{"compound": "HfMoP2", "space_group": "#44", "system": "(010) facet, 5.1 Å film", "method": "PBE", "work function Φ [eV]": 4.33}
{"compound": "CaMg", "system": "(11-20) slab, about 7 Å thick ({110} on the underlying cubic axes), with La for the outermost Ca", "method": "PBE", "work function Φ [eV]": 2.70}
{"compound": "α-tungsten disilicide", "system": "(001) facet, 15.6 Å film", "method": "PBEsol", "work function Φ [eV]": 4.56, "expt.": "WSi2 (I4/mmm): work function = 4.62 eV"}
{"compound": "FePtNi2", "space_group": "#47", "system": "(110) facet, 4.2 Å film", "method": "LDA", "work function Φ [eV]": 5.48}